Computed values

At the rev-vdW-DF2 level, the reaction Al(N(CH3)2)2I* → Al(N(CH3)2)I* + N(CH3)2* on Al/Cu-terminated θ-CuAl2(101) (remark: this method puts whole depositions too far uphill) shows a reaction energy at infinite separation of the adsorbed species of 0.10 eV.

According to rev-vdW-DF2, the surface reaction HCOOH* → HCO* + OH* on Ru(10-15) precovered with 1.8 (EtCp)/nm² (1.69 nm² cell) (remark: not checked against measurements; an adsorbed state may be short-lived) has a reaction energy at infinite separation of the adsorbed species of -0.75 eV.

According to optB88-vdW//rev-vdW-DF2, the reaction HfCp2(NH)* + H* → HfCp(NH)* + CpH* on Hf/N-terminated HfN(100) (remark: this method puts whole depositions too far uphill; an adsorbate's ring lies on the surface, and has nearly left its metal) has a reaction energy at infinite separation of the adsorbed species of 0.36 eV.

At the r2SCAN+rVV10 level, the reaction OH* + H* → O* + H2(g) (elimination from an adsorbed fragment; the group's H leaves with the other site's H, and its O atom bonds to that site) at two bonded surface atoms (Al-OH and N-H) on otherwise clean AlN(10-10) (1.23 nm² cell) (remark: not checked against measurements) shows an E(separated products) − E(initial state) of 4.60 eV, a ΔE_r to the adsorbed state, before desorption of 4.29 eV and a desorption energy of the gas-phase product of 0.31 eV.

At the r2SCAN on r2SCAN+rVV10 geometries level, the reaction Si-O + H2 → Si-H + H-O of one molecule with one Si-O bond in amorphous SiO2 of low density (mean over 3 typical bonds) (remark: the same calculation in r2SCAN+rVV10 missed its lab check on reaction energies; the glass is a bond-switching model; at some sites the attacked bond doesn't fully break) shows an E(product) − E(empty glass) − E(free molecule) of 1.78 eV.

According to r2SCAN+rVV10, the etch step (*Si)2(*SiH)CH + F2(g) → (*Si)(*SiH)CHF + *SiF (F2 breaking the C-Si back bond; C in place of the reacting Si atom) on Si(100)-(2×1), with one H on each dimer atom (1.18 nm² cell) (remark: not checked against measurements) has a product energy relative to the separated reactants of -4.95 eV and a ΔE_r for the best of the sites examined (separated reactants to product) of -5.20 eV.

According to rev-vdW-DF2//r2SCAN+rVV10, the etch step CF4(g) → CF3 (near the surface, with no covalent bond to it) + F (on 1 Ga) (CF4 breaking its C-F bond) on bare GaP(110) surface (1.25 nm² cell) (remark: not checked against measurements; its electronic state is in doubt) has a reaction energy relative to the separated reactants of 1.75 eV.

According to optB88-vdW//rev-vdW-DF2, the reaction SiH2I2* → SiHI2* + H* on Ni-terminated δ-Ni2Si(100) (axes b < a < c) precovered with 2.9 PF3 per nm² (1.05 nm² cell) (remark: not checked against measurements; the layer rearranges into a higher form than its reference, and a lower one may exist; a pose with a barely broken bond is lower; an adsorbate has partly split; an adsorbed state may be short-lived; it may split as it lands) has a reaction energy at infinite separation of the adsorbed species of -0.22 eV.

According to RPBE//rev-vdW-DF2, the reaction CH2NH* → CHNH* + H* on Al-terminated Ni2Al3(10-11) (remark: not checked against measurements) has a reaction energy at infinite separation of the adsorbed species of 0.11 eV.

At the RPBE//rev-vdW-DF2 level, cyclo[CH(SiH3)CHCHCHCH]* → (Cp)* + SiH3* over ZrSi2(021) with Si termination, indexed with c < a < b (remark: not checked against measurements) shows a reaction energy at infinite separation of the adsorbed species of -0.76 eV.

At the HSE06-D3(BJ)//r2SCAN+rVV10 level, the reaction O-H* + O-Si(SiCl3)Cl2* → (O)2Si(SiCl3)Cl* + HCl (later ligand exchange; following O-H* + Si2Cl6 → O-Si(SiCl3)Cl2* + HCl; the grafted Si is bonded to one OH of the surface; SiCl3 = trichlorosilyl) on hydroxylated m-HfO2(-111) with 2.3 terminal and 2.3 bridging OH per nm² (1.31 nm² cell) (remark: not checked against measurements; a surface group had already gained or lost an atom, unlike in the equation; the starting fragment isn't quite the equation's) shows an E(separated products) − E(initial state) of 0.79 eV.

According to rev-vdW-DF2, the reaction BHBr2* → BBr2* + H* on W(110) (remark: not checked against measurements) has a reaction energy at infinite separation of the adsorbed species of -0.07 eV.